Relaxed structures from a DFT study of a Ga vacancy near the interface of Al2SiO5 on GaN(0001)

They can include metastable forms and reference structures, such as a clean host or a free molecule. Learned potentials proposed many of the starting structures, and made any amorphous part.

A periodic cell (Al30Ga74H4N75O76Si15, charge +1), relaxed in r2SCAN:
274
Lattice="11.4785 0 0 -0.4415 11.47 0 0.5053 -0.5656 23.5528" pbc="T T T"
N 3.542 0.93 0.025
N 4.884 6.256 0.028
N 0.942 10.138 0.029
N 0.415 1.662 0.068
N 2.632 3.97 0.077
N 10.222 7.837 0.074
N 7.153 8.533 0.134
N 9.323 10.843 0.096
N 7.961 5.573 0.207
Ga 3.528 7.53 0.22
Ga 8.414 0.712 0.516
Ga 5.343 1.484 0.503
Ga 7.517 3.715 0.578
Ga 4.443 4.489 0.643
Ga 1.358 5.297 0.628
Ga 9.809 5.997 0.627
Ga 5.78 9.812 0.582
Ga 2.758 10.568 0.587
Ga 2.198 2.198 0.691
Ga 10.642 3.012 0.65
Ga 0.518 8.348 0.669
Ga 8.872 9.055 0.749
Ga -0.384 11.377 0.718
Ga 6.531 6.795 0.775
N 8.435 0.658 2.497
N 5.388 1.402 2.476
N 7.592 3.717 2.543
N 4.501 4.382 2.546
N 2.716 10.63 2.542
N 2.266 2.202 2.614
N 10.682 3.003 2.599
N 1.459 5.381 2.572
N 9.781 6.04 2.589
N 0.521 8.35 2.588
N 5.749 9.8 2.55
N 11.09 11.382 2.635
N 8.887 9.059 2.666
N 6.489 6.697 2.881
Ga 3.926 9.197 3.137
Ga 6.667 0.141 3.175
Ga 3.627 0.927 3.184
Ga 0.514 1.708 3.245
Ga 8.911 2.443 3.185
Ga 5.822 3.2 3.158
Ga 2.76 4.034 3.173
Ga 11.17 4.801 3.211
Ga 2.038 7.196 3.15
Ga 0.972 10.13 3.226
Ga 9.325 10.883 3.235
Ga 8.064 5.445 3.269
Ga 10.267 7.805 3.252
Ga 7.106 8.64 3.286
N 5.234 6.457 3.46
N 5.191 6.334 4.851
N 6.738 0.172 5.134
N 3.652 0.933 5.145
N 8.955 2.448 5.138
N 5.882 3.222 5.12
N 2.782 4.006 5.136
N 1.929 7.064 5.134
N 4.098 9.346 5.122
N 0.564 1.699 5.192
N 11.195 4.757 5.153
N 8.136 5.49 5.193
N 10.306 7.825 5.192
N 7.202 8.614 5.201
N 1.007 10.127 5.174
N 9.391 10.889 5.176
Ga 4.552 4.473 5.699
Ga 3.667 7.588 5.745
Ga 11.6 -0.083 5.833
Ga 8.505 0.68 5.801
Ga 5.411 1.444 5.777
Ga 2.337 2.214 5.799
Ga 10.719 2.978 5.789
Ga 7.64 3.708 5.795
Ga 1.476 5.285 5.771
Ga 9.897 6.03 5.805
Ga 6.861 6.807 5.787
Ga 0.604 8.344 5.811
Ga 8.983 9.111 5.822
Ga 5.84 9.871 5.804
Ga 2.774 10.621 5.805
N 8.529 0.685 7.748
N 5.412 1.467 7.72
N 10.729 2.981 7.737
N 7.639 3.728 7.735
N 4.551 4.539 7.652
N 1.474 5.281 7.721
N 9.877 6.04 7.736
N 6.748 6.795 7.708
N 3.706 7.547 7.686
N 5.856 9.871 7.747
N 11.599 -0.092 7.795
N 2.342 2.211 7.768
N 0.614 8.357 7.766
N 8.972 9.094 7.764
N 2.782 10.613 7.77
Ga 6.747 0.204 8.348
Ga 5.853 3.256 8.349
Ga 8.099 5.527 8.319
Ga 3.671 0.923 8.404
Ga 0.558 1.702 8.393
Ga 8.975 2.469 8.386
Ga 2.794 4.016 8.365
Ga 11.197 4.758 8.364
Ga 4.991 6.281 8.394
Ga 1.935 7.056 8.371
Ga 10.322 7.826 8.373
Ga 7.191 8.588 8.366
Ga 4.102 9.325 8.414
Ga 9.384 10.871 8.44
Ga 1.025 10.141 8.467
N 8.107 5.552 10.238
N 6.742 0.233 10.266
N 8.98 2.492 10.341
N 5.839 3.275 10.295
N 2.78 4.012 10.338
N 11.203 4.757 10.31
N 4.972 6.262 10.343
N 1.937 7.058 10.304
N 10.345 7.816 10.306
N 7.173 8.57 10.299
N 3.67 0.918 10.371
N 0.535 1.697 10.355
N 4.097 9.297 10.368
N 9.34 10.856 10.417
N 1.012 10.175 10.479
Ga 5.433 1.473 10.932
Ga 2.321 2.211 10.874
Ga 7.627 3.797 10.854
Ga 9.866 6.043 10.861
Ga 6.75 6.781 10.892
Ga 0.622 8.326 10.937
Ga 5.872 9.887 10.891
Ga 8.468 0.715 10.972
Ga 10.732 3.009 10.984
Ga 4.531 4.514 11.045
Ga 1.468 5.304 10.953
Ga 8.941 9.015 11.013
Ga 11.52 -0.06 11.052
Ga 3.673 7.524 11.11
Ga 2.845 10.597 11.111
H 9.022 8.614 12.484
O 6.03 10.362 12.597
O 2.268 2.092 12.737
O 7.595 3.835 12.701
O 9.811 5.674 12.703
O 6.85 6.401 12.674
O 1.004 8.2 12.744
O 8.376 1.094 12.835
O 5.486 1.827 12.791
O 11.121 0.381 12.904
O 11.131 3.165 12.886
O 4.183 4.173 12.911
O 1.204 5.465 12.853
O 3.599 7.069 12.886
O 3.325 10.467 12.881
Al 7.141 2.267 13.416
Al 0.649 1.787 13.514
Al 11.162 4.84 13.494
Al 8.21 5.434 13.51
Al 3.895 2.248 13.589
Al 2.175 6.663 13.784
Al 9.538 0.195 13.885
O 8.169 10.105 13.992
Si 6.481 10.092 14.083
Si 0.581 8.836 14.173
Al 6.366 7.055 14.274
Si 4.294 4.777 14.447
Si 2.894 10.815 14.381
O 10.519 8.89 14.457
O 1.36 10.218 14.451
O 8.144 7.044 14.608
O 5.962 8.665 14.61
O 3.5 0.915 14.66
Al 8.858 8.641 14.829
O 8.757 4.491 14.897
O 5.568 5.62 14.854
O 7.152 2.413 15.09
O 4.126 3.255 15.124
O 2.946 5.497 15.095
O 1.182 7.553 15.066
O 6.511 -0.271 15.152
O 0.827 1.754 15.184
O 11.185 5.279 15.266
O 9.75 0.78 15.463
O 3.577 10.296 15.843
Si 9.764 4.784 16.05
Al 0.095 6.793 16.406
O 8.618 9.242 16.398
Al 5.641 -0.392 16.636
Al 1.101 0.94 16.619
Si 6.723 2.454 16.585
Al 3.745 2.366 16.706
O 5.369 1.511 16.838
O 10.084 3.426 16.93
O 0.778 10.675 16.895
Al 9.506 1.344 17.022
O 1.656 3.562 17.037
Al 2.717 5.018 16.952
O 9.691 6.147 16.972
O 6.604 3.901 17.237
O 2.741 1.034 17.314
O 11.166 8.216 17.336
O 1.446 6.214 17.399
Al 2.669 10.68 17.386
O 7.805 1.626 17.554
O 3.988 3.88 17.705
O 3.885 6.647 17.685
Al 11.649 3.298 17.825
O 6.685 6.806 17.774
Si 8.157 9.705 17.817
O 6.537 10.124 17.754
O 11.293 1.431 17.929
Si 0.395 9.477 17.941
O 9.378 -0.277 18.215
Al 8.418 6.759 18.227
O 2.027 9.093 18.164
O 4.228 10.82 18.21
Al 2.396 7.359 18.402
Si 5.286 6.912 18.539
Al 5.525 4.079 18.59
O 8.459 8.462 18.817
Al 5.455 10.087 19.216
O 11.239 10.201 19.206
Al 10.741 0.151 19.268
O 11.272 4.122 19.325
O 8.773 5.34 19.289
O 4.938 8.312 19.34
Al 7.508 1.727 19.409
O 9.114 2.571 19.517
O 6.159 2.814 19.644
O 5.316 5.584 19.565
Si 9.673 4.121 19.739
O 7.14 0.046 19.974
O 2.061 6.978 20.005
O 10.623 0.899 20.922
O 5.309 10.053 21.079
O 1.688 -0.364 21.299
O 1.354 2.561 21.307
O 2.271 4.715 21.267
O 9.33 7.249 21.34
O 2.869 9.053 21.337
O 7.597 1.955 21.369
O 4.557 2.614 21.418
O 10.006 3.859 21.373
O 6.286 7.469 21.374
Al 4.552 8.451 21.419
O 7.985 9.775 21.407
Si 6.185 2.923 21.541
Al 0.393 4.22 21.512
O 6.645 4.472 21.53
Al 5.602 5.849 21.477
O 0.295 6.058 21.464
Si 2.277 6.342 21.456
O 0.167 8.654 21.455
Si 6.736 10.775 21.502
Al 9.37 2.148 21.558
O 3.965 6.676 21.572
Al 0.772 0.99 21.771
Al 2.991 3.202 21.787
Al 7.866 8.066 21.768
Si 1.463 9.599 21.805
Si 10.824 7.319 21.874
H 4.003 0.371 22.557
H 9.83 10.194 22.63
H 8.368 5.071 22.742
N 7.138 -0.366 23.275
N 2.195 6.522 23.341
N 6.262 2.685 23.433
N 9.414 1.925 23.454
N 11.63 4.18 23.503
N 4.567 8.755 23.467

A periodic cell (Al30Ga74H4N75O76Si15, charge -3), relaxed in r2SCAN:
274
Lattice="11.4785 0 0 -0.4415 11.47 0 0.5053 -0.5656 23.5528" pbc="T T T"
N 3.587 0.923 0.048
N 7.227 8.61 0.043
N 0.471 1.653 0.073
N 2.682 3.963 0.064
N 8.069 5.534 0.06
N 10.27 7.829 0.064
N 0.997 10.121 0.052
N 9.381 10.856 0.095
Ga 8.453 0.697 0.539
Ga 5.383 1.509 0.523
Ga 7.558 3.741 0.583
Ga 4.512 4.529 0.644
Ga 1.417 5.291 0.638
Ga 9.853 5.992 0.639
Ga 3.658 7.524 0.634
Ga 5.844 9.815 0.599
Ga 2.824 10.545 0.64
Ga 2.256 2.209 0.72
Ga 10.701 2.993 0.69
Ga 6.676 6.807 0.719
Ga 0.587 8.306 0.679
Ga -0.328 11.366 0.741
Ga 8.919 9.056 0.757
N 8.476 0.678 2.509
N 5.425 1.414 2.49
N 7.607 3.726 2.531
N 4.48 4.321 2.49
N 3.461 7.697 2.471
N 5.847 9.872 2.547
N 2.265 2.189 2.635
N 10.693 2.966 2.625
N 1.426 5.286 2.581
N 9.852 6.008 2.588
N 6.882 6.844 2.558
N 0.511 8.327 2.605
N 2.753 10.657 2.583
N 8.947 9.121 2.664
N -0.344 11.373 2.654
Ga 6.712 0.163 3.182
Ga 3.651 0.952 3.193
Ga 8.903 2.466 3.186
Ga 5.814 3.261 3.162
Ga 2.802 4.027 3.185
Ga 11.163 4.763 3.227
Ga 8.012 5.541 3.186
Ga 1.915 7.059 3.224
Ga 10.244 7.802 3.232
Ga 7.132 8.542 3.212
Ga 4.07 9.295 3.174
Ga 1.014 10.094 3.232
Ga 9.358 10.889 3.24
Ga 0.535 1.688 3.266
N 5.842 3.218 5.14
N 6.723 0.175 5.156
N 3.633 0.937 5.171
N 0.538 1.689 5.222
N 8.927 2.458 5.153
N 2.74 3.985 5.166
N 11.152 4.754 5.184
N 8.062 5.515 5.165
N 1.857 7.063 5.19
N 10.261 7.826 5.198
N 7.162 8.6 5.183
N 4.068 9.36 5.157
N 0.987 10.118 5.198
N 9.37 10.891 5.196
N 4.947 6.291 5.343
Ga 4.523 4.544 5.725
Ga 6.677 6.787 5.725
Ga 11.578 -0.096 5.834
Ga 8.481 0.686 5.798
Ga 5.396 1.459 5.775
Ga 2.318 2.22 5.804
Ga 10.689 2.977 5.79
Ga 7.591 3.743 5.763
Ga 1.449 5.275 5.79
Ga 9.815 6.031 5.776
Ga 3.664 7.544 5.758
Ga 0.557 8.333 5.819
Ga 8.916 9.093 5.796
Ga 5.824 9.851 5.787
Ga 2.761 10.617 5.808
N 5.384 1.455 7.742
N 7.604 3.732 7.739
N 9.84 6.039 7.739
N 6.736 6.809 7.75
N 11.566 -0.096 7.817
N 8.498 0.688 7.763
N 2.299 2.202 7.797
N 10.697 2.977 7.757
N 4.497 4.482 7.75
N 1.438 5.278 7.76
N 3.622 7.589 7.768
N 0.561 8.362 7.796
N 8.934 9.101 7.769
N 5.826 9.87 7.763
N 2.743 10.623 7.798
Ga 6.715 0.192 8.344
Ga 8.053 5.541 8.302
Ga 4.945 6.284 8.313
Ga 3.639 0.925 8.404
Ga 0.524 1.697 8.394
Ga 8.933 2.476 8.373
Ga 5.818 3.248 8.354
Ga 2.759 4.005 8.385
Ga 11.159 4.763 8.353
Ga 1.892 7.066 8.388
Ga 10.272 7.828 8.364
Ga 7.156 8.578 8.362
Ga 4.065 9.329 8.424
Ga 9.349 10.868 8.431
Ga 0.992 10.137 8.47
N 8.078 5.55 10.246
N 6.713 0.232 10.281
N 8.949 2.492 10.35
N 5.818 3.264 10.318
N 11.168 4.758 10.322
N 4.935 6.264 10.339
N 1.892 7.06 10.339
N 10.306 7.821 10.318
N 7.146 8.579 10.321
N 3.635 0.918 10.393
N 0.5 1.693 10.378
N 2.736 4.006 10.373
N 4.071 9.309 10.395
N 9.307 10.862 10.428
N 0.977 10.175 10.513
Ga 7.597 3.799 10.843
Ga 9.83 6.045 10.846
Ga 5.401 1.472 10.931
Ga 2.286 2.209 10.885
Ga 6.707 6.78 10.865
Ga 5.845 9.889 10.899
Ga 8.438 0.719 10.974
Ga 10.697 3.011 10.976
Ga 4.502 4.518 11.015
Ga 1.437 5.304 10.954
Ga 0.583 8.325 10.952
Ga 8.906 9.021 11.021
Ga 11.481 -0.061 11.063
Ga 3.649 7.522 11.097
Ga 2.818 10.595 11.12
H 9.024 8.668 12.506
O 6.005 10.36 12.616
O 7.567 3.853 12.699
O 9.794 5.697 12.707
O 6.841 6.435 12.672
O 5.443 1.828 12.799
O 2.226 2.11 12.757
O 0.963 8.184 12.779
O 11.07 0.393 12.932
O 8.338 1.111 12.853
O 11.096 3.174 12.901
O 4.162 4.181 12.909
O 1.194 5.47 12.868
O 3.574 7.102 12.895
O 3.305 10.446 12.897
Al 7.094 2.289 13.402
Al 0.61 1.794 13.519
Al 11.146 4.855 13.478
Al 8.186 5.453 13.49
Al 3.862 2.264 13.601
Al 2.149 6.692 13.783
Al 9.49 0.231 13.93
O 8.134 10.13 14.025
Si 6.445 10.104 14.104
Si 0.551 8.841 14.201
Al 6.351 7.067 14.274
Si 4.271 4.79 14.437
O 1.322 10.237 14.438
Si 2.869 10.817 14.385
O 10.493 8.906 14.492
O 3.454 0.916 14.646
O 8.126 7.07 14.618
O 5.943 8.672 14.637
O 5.555 5.625 14.84
O 8.727 4.514 14.879
Al 8.83 8.667 14.856
O 7.061 2.436 15.069
O 4.073 3.28 15.131
O 2.95 5.546 15.096
O 1.159 7.568 15.105
O 6.457 -0.26 15.167
O 0.78 1.716 15.194
O 11.192 5.272 15.253
O 9.698 0.797 15.52
O 3.54 10.29 15.847
Si 9.76 4.776 16.012
O 8.639 9.3 16.417
Al 0.1 6.763 16.453
Al 1.029 0.787 16.566
Si 6.621 2.442 16.565
Al 5.611 -0.343 16.669
Al 3.568 2.426 16.743
O 5.245 1.538 16.817
O 10.126 3.371 16.784
O 1.801 3.523 16.911
O 0.754 10.547 16.871
Al 2.803 5.077 16.969
O 9.702 6.123 16.953
Al 9.455 1.447 17.073
O 6.583 3.895 17.213
O 2.654 0.975 17.296
O 1.466 6.19 17.43
O 11.152 8.145 17.434
Al 2.65 10.642 17.401
O 7.689 1.555 17.485
Al 0.258 3.233 17.636
O 3.883 6.604 17.682
O 6.725 6.779 17.708
O 3.996 3.891 17.76
Si 8.144 9.725 17.841
O 6.528 10.149 17.764
O 11.325 1.391 17.869
Si 0.385 9.422 17.999
Al 8.434 6.722 18.247
O 2.022 9.059 18.218
O 4.203 10.825 18.221
O 9.343 -0.256 18.272
Si 5.332 6.894 18.504
Al 2.419 7.324 18.487
Al 5.555 4.076 18.608
O 8.447 8.445 18.796
O 11.322 4.1 19.071
O 9.193 2.507 19.185
O 8.837 5.267 19.246
O 4.963 8.314 19.198
Al 5.433 10.062 19.225
O 11.229 10.222 19.209
Al 10.735 0.181 19.27
Al 7.553 1.722 19.375
O 5.389 5.589 19.523
O 6.208 2.802 19.617
Si 9.776 4.024 19.586
O 7.058 0.095 19.986
O 2.033 6.942 20.078
O 10.674 0.902 20.924
O 5.34 10.006 21.073
O 10.129 3.703 21.203
O 1.721 -0.402 21.305
O 7.747 2.037 21.27
O 1.421 2.55 21.292
O 2.308 4.723 21.291
O 9.363 7.338 21.279
O 6.347 7.512 21.324
O 8.029 9.857 21.315
O 4.618 2.647 21.38
O 11.621 5.957 21.417
O 2.925 9.034 21.354
Si 6.258 2.95 21.521
O 6.713 4.491 21.456
Si 2.465 6.344 21.513
O 4.074 6.681 21.459
O 0.239 8.606 21.455
Si 6.741 10.792 21.491
Al 0.447 4.218 21.594
Al 5.69 5.886 21.572
Al 4.603 8.44 21.599
Al 9.463 2.099 21.663
Al 7.913 8.148 21.73
Al 0.845 0.98 21.781
Al 3.052 3.209 21.793
Si 1.514 9.563 21.839
Si 10.842 7.285 21.861
H 4.042 0.356 22.581
H 8.523 4.982 22.595
H 9.888 10.211 22.63
N 7.178 -0.332 23.247
N 2.301 6.512 23.332
N 6.33 2.685 23.374
N 9.47 1.912 23.5
N 11.677 4.15 23.514
N 5.474 5.718 23.511
N 4.634 8.743 23.498

A periodic cell (Al30Ga74H4N75O76Si15, charge -2, net moment 1 μB), relaxed in r2SCAN:
274
Lattice="11.4785 0 0 -0.4415 11.47 0 0.5053 -0.5656 23.5528" pbc="T T T"
N 3.589 0.922 0.044
N 7.231 8.611 0.034
N 0.998 10.124 0.049
N 0.469 1.655 0.069
N 2.68 3.959 0.065
N 8.069 5.541 0.059
N 10.274 7.835 0.067
N 9.382 10.862 0.088
Ga 8.458 0.71 0.524
Ga 5.387 1.506 0.52
Ga 3.651 7.515 0.533
Ga 7.56 3.741 0.573
Ga 4.507 4.519 0.637
Ga 1.415 5.282 0.64
Ga 9.854 5.994 0.636
Ga 5.85 9.82 0.581
Ga 2.824 10.55 0.615
Ga 2.251 2.202 0.712
Ga 10.693 2.995 0.677
Ga 6.684 6.814 0.7
Ga 0.583 8.313 0.668
Ga 8.92 9.065 0.748
Ga -0.33 11.37 0.734
N 3.44 7.72 2.444
N 8.481 0.683 2.499
N 5.419 1.421 2.489
N 7.603 3.733 2.525
N 4.466 4.346 2.494
N 6.862 6.858 2.549
N 5.861 9.878 2.538
N 2.271 2.169 2.629
N 10.692 2.965 2.615
N 1.425 5.275 2.586
N 9.847 6.015 2.586
N 0.554 8.321 2.599
N 2.766 10.617 2.571
N -0.337 11.368 2.648
N 8.967 9.12 2.655
Ga 6.723 0.179 3.181
Ga 3.657 0.939 3.195
Ga 8.901 2.473 3.184
Ga 5.811 3.273 3.164
Ga 2.794 4.004 3.196
Ga 11.149 4.756 3.229
Ga 8 5.547 3.186
Ga 10.256 7.801 3.234
Ga 7.153 8.551 3.214
Ga 4.116 9.342 3.206
Ga 1.013 10.101 3.242
Ga 9.361 10.894 3.239
Ga 0.532 1.688 3.265
Ga 1.872 7.022 3.26
N 6.724 0.179 5.15
N 8.925 2.462 5.147
N 5.837 3.225 5.135
N 3.634 0.931 5.165
N 0.538 1.689 5.216
N 2.738 3.982 5.166
N 11.149 4.755 5.18
N 8.055 5.521 5.158
N 1.861 7.059 5.196
N 10.268 7.827 5.191
N 7.166 8.602 5.177
N 4.074 9.357 5.159
N 0.991 10.117 5.197
N 9.371 10.892 5.19
N 4.937 6.301 5.291
Ga 4.521 4.553 5.729
Ga 6.667 6.79 5.727
Ga 11.578 -0.095 5.838
Ga 8.484 0.689 5.799
Ga 5.396 1.463 5.775
Ga 2.318 2.215 5.81
Ga 10.688 2.975 5.792
Ga 7.589 3.745 5.763
Ga 1.444 5.265 5.801
Ga 9.811 6.032 5.777
Ga 3.668 7.543 5.786
Ga 0.556 8.335 5.831
Ga 8.921 9.094 5.798
Ga 5.836 9.856 5.796
Ga 2.762 10.618 5.82
N 5.383 1.457 7.737
N 7.602 3.733 7.734
N 4.496 4.49 7.744
N 9.837 6.039 7.734
N 6.727 6.808 7.742
N 11.567 -0.097 7.813
N 8.498 0.688 7.758
N 2.301 2.201 7.794
N 10.697 2.976 7.753
N 1.436 5.276 7.76
N 3.623 7.586 7.773
N 0.563 8.36 7.795
N 8.934 9.099 7.765
N 5.826 9.87 7.761
N 2.745 10.621 7.797
Ga 6.715 0.195 8.346
Ga 8.049 5.541 8.303
Ga 4.945 6.283 8.339
Ga 3.641 0.925 8.409
Ga 0.524 1.697 8.396
Ga 8.932 2.477 8.374
Ga 5.816 3.251 8.356
Ga 2.759 4.004 8.389
Ga 11.155 4.762 8.358
Ga 1.89 7.063 8.397
Ga 10.271 7.826 8.367
Ga 7.156 8.576 8.364
Ga 4.067 9.329 8.433
Ga 9.348 10.867 8.431
Ga 0.992 10.136 8.475
N 8.076 5.549 10.244
N 6.711 0.231 10.278
N 8.948 2.492 10.345
N 5.816 3.264 10.317
N 11.167 4.756 10.321
N 4.935 6.262 10.346
N 1.892 7.057 10.341
N 10.306 7.817 10.316
N 7.145 8.577 10.319
N 3.636 0.917 10.392
N 0.5 1.692 10.373
N 2.736 4.005 10.373
N 4.071 9.307 10.397
N 9.307 10.86 10.423
N 0.978 10.172 10.508
Ga 7.596 3.798 10.846
Ga 5.401 1.47 10.935
Ga 2.286 2.208 10.887
Ga 9.829 6.042 10.851
Ga 6.709 6.779 10.872
Ga 5.845 9.888 10.902
Ga 8.437 0.718 10.968
Ga 10.696 3.009 10.977
Ga 4.5 4.515 11.025
Ga 1.434 5.301 10.96
Ga 0.581 8.323 10.954
Ga 8.907 9.019 11.018
Ga 11.483 -0.063 11.058
Ga 3.646 7.521 11.105
Ga 2.817 10.594 11.122
H 9.027 8.662 12.502
O 6 10.363 12.616
O 7.567 3.845 12.701
O 9.792 5.69 12.709
O 6.838 6.425 12.674
O 8.34 1.103 12.845
O 5.446 1.824 12.802
O 2.228 2.102 12.757
O 0.961 8.184 12.777
O 11.077 0.384 12.922
O 11.095 3.168 12.898
O 4.159 4.175 12.914
O 1.189 5.464 12.871
O 3.572 7.095 12.899
O 3.302 10.447 12.897
Al 7.099 2.28 13.405
Al 0.61 1.788 13.518
Al 11.141 4.847 13.484
Al 8.184 5.445 13.495
Al 3.862 2.258 13.603
Al 2.147 6.683 13.787
Al 9.495 0.211 13.906
O 8.131 10.117 14.017
Si 6.443 10.098 14.101
Si 0.549 8.837 14.199
Al 6.347 7.061 14.275
Si 4.27 4.784 14.441
O 1.324 10.229 14.446
Si 2.867 10.814 14.387
O 10.491 8.905 14.49
O 8.123 7.059 14.617
O 5.938 8.666 14.632
O 3.455 0.912 14.653
O 5.554 5.618 14.845
O 8.729 4.504 14.882
Al 8.828 8.656 14.85
O 7.079 2.425 15.075
O 4.077 3.272 15.135
O 2.946 5.537 15.1
O 1.153 7.56 15.101
O 6.463 -0.265 15.167
O 0.78 1.723 15.193
O 11.188 5.261 15.261
O 9.709 0.776 15.492
O 3.543 10.289 15.85
Si 9.755 4.769 16.021
Al 0.093 6.762 16.448
O 8.627 9.274 16.417
Al 1.042 0.808 16.572
Si 6.641 2.447 16.571
Al 5.608 -0.35 16.662
Al 3.591 2.42 16.745
O 5.269 1.536 16.828
O 10.11 3.368 16.813
O 1.784 3.523 16.935
O 0.753 10.566 16.877
Al 9.468 1.411 17.04
Al 2.79 5.068 16.967
O 9.696 6.12 16.957
O 6.59 3.901 17.216
O 2.666 0.982 17.303
O 1.463 6.191 17.426
O 11.151 8.151 17.424
Al 2.65 10.646 17.402
O 7.725 1.583 17.501
Al 0.243 3.242 17.663
O 3.885 6.616 17.684
O 6.715 6.789 17.724
O 3.997 3.895 17.755
Si 8.141 9.719 17.836
O 6.526 10.144 17.762
O 11.314 1.396 17.874
Si 0.382 9.428 17.991
Al 8.43 6.732 18.242
O 2.019 9.064 18.21
O 4.204 10.823 18.221
O 9.351 -0.261 18.25
Si 5.323 6.902 18.516
Al 2.414 7.331 18.466
Al 5.555 4.081 18.604
O 8.445 8.45 18.808
O 11.314 4.112 19.102
O 4.958 8.316 19.24
Al 5.437 10.072 19.225
O 11.229 10.215 19.213
Al 10.736 0.175 19.264
O 9.181 2.526 19.297
O 8.828 5.291 19.261
Al 7.547 1.73 19.382
O 5.378 5.591 19.536
O 6.198 2.807 19.621
Si 9.765 4.055 19.618
O 7.075 0.09 19.976
O 2.048 6.954 20.062
O 10.673 0.905 20.918
O 5.345 10.018 21.078
O 10.127 3.755 21.241
O 1.726 -0.389 21.304
O 7.711 2.013 21.299
O 1.413 2.555 21.296
O 2.318 4.719 21.29
O 9.378 7.316 21.286
O 6.349 7.503 21.325
O 8.035 9.853 21.32
O 4.612 2.617 21.392
O 2.926 9.045 21.352
Si 6.246 2.939 21.526
O 6.7 4.481 21.467
Al 5.679 5.878 21.542
O 0.226 5.991 21.451
Si 2.433 6.342 21.5
O 4.056 6.681 21.481
O 0.237 8.623 21.456
Si 6.751 10.797 21.487
Al 9.451 2.121 21.615
Al 0.454 4.22 21.592
Al 4.605 8.44 21.552
Al 7.922 8.139 21.713
Al 0.834 0.984 21.775
Al 3.05 3.2 21.79
Si 1.516 9.577 21.83
Si 10.857 7.298 21.866
H 4.047 0.359 22.577
H 8.53 4.988 22.593
H 9.89 10.218 22.623
N 7.18 -0.337 23.249
N 2.306 6.512 23.349
N 6.322 2.687 23.388
N 9.468 1.921 23.472
N 11.68 4.157 23.517
N 5.478 5.71 23.511
N 4.632 8.738 23.489
